DFT results

Ga2TeSeS in Cc, monoclinic was studied in r2SCAN+rVV10, where its electron density of states mass equals 0.24 m_e, its effective density of conduction states at 300 K equals 2.9e+18 per cm³, its distance to the next conduction band equals 0.20 eV, its hole mass equals 0.78 m_e, its hole density of states mass equals 1.1 m_e and its effective density of valence states at 300 K equals 2.8e+19 per cm³.

Within r2SCAN, tetragonal TaSiAs in P4/nmm is found to have a plasma frequency of 2.75 eV, a rms Fermi velocity of 4.44 ×10⁵ m/s, a resistivity times mean free path of 31.3 ×10⁻¹⁶ Ω m², a lowest plasma frequency of 2.59 eV, a highest plasma frequency of 3.04 eV and a resistivity times mean free path along best axis of 28.6 ×10⁻¹⁶ Ω m².

Within r2SCAN, tetragonal CaCuAuP in P4/nmm is found to have an interband ε2 (3 eV) of 8.0 and an interband ε2 (5 eV) of 6.2.

Sc2MgMn in P4/mmm was studied in r2SCAN, where its mean Bader charge (Sc) equals 1.13 e, its mean Bader charge (Mg) equals -0.15 e and its mean Bader charge (Mn) equals -2.12 e.

C10H10BCl2F4Mo in Pmmn was studied in r2SCAN+rVV10, where its net moment equals 0.0 μB/atom.

Within r2SCAN, the 99Ru Mössbauer spectrum of Ru2ZrSi in Fm-3m is found to have an isomer shift against Ru metal (Ru) of -0.49 mm/s and a quadrupole coupling (Ru) of 0.00 mm/s.

Within r2SCAN, tetragonal Y$_{2}$NiPt$_{4}$Ge$_{3}$ in P$\bar{4}$m2 is found to have a nearest neighbours (Pt–Ge) of 2.38 Å, a nearest neighbours (Ni–Pt) of 2.49 Å and a nearest neighbours (Y–Pt) of 3.15 Å.

Li3CeBi2S6 in C2/m was studied in r2SCAN, where its energy of formation equals -1.3 eV/atom.

CsErS2 in P63/mmc was studied in r2SCAN+rVV10 shifted to the HSE06 gap, where its refractive index at 589 nm (across c) equals 2.29 and its refractive index at 589 nm (along c) equals 2.23.

Within r2SCAN+rVV10, triclinic C$_{8}$H$_{24}$N$_{6}$NiO$_{4}$ in P$\bar{1}$ is found to have a mean Bader basin volume (N) of 10.0 Å³, a mean Bader basin volume (H) of 5.7 Å³, a mean Bader basin volume (Ni) of 9.3 Å³, a mean Bader basin volume (C) of 8.1 Å³ and a mean Bader basin volume (O) of 15.9 Å³.

rhombohedral Pu$_{2}$Rh$_{3}$P in R$\bar{3}$m was studied in r2SCAN, where its net moment equals 0.0 μB/atom.

Within r2SCAN, tetragonal MgHf$_{4}$Co$_{5}$ in P4/mmm is found to have a shear modulus of 81.5 GPa, a Young's modulus of 202 GPa, a Poisson ratio of 0.24, a density of 11 g/cm³, a hydrostatic bulk modulus of 130 GPa and a universal anisotropy index of 0.06.